First-principles data

We ran SevenNet-l3i5 (machine-learned potential) on the (110) surface of Fe3Si in Fm-3m (5.9 Å film) and found that its γ_surf is 1.51 J m⁻². We ran MACE-MPA-0+D3(BJ) (machine-learned potential) on the neutral point defect V_{Zn} (site 1 of 3) in ordered Cd0.25Zn0.75O in No. 156 (32-atom cell, μi = μi(pure element)) and found that its E_form is 4.67 eV.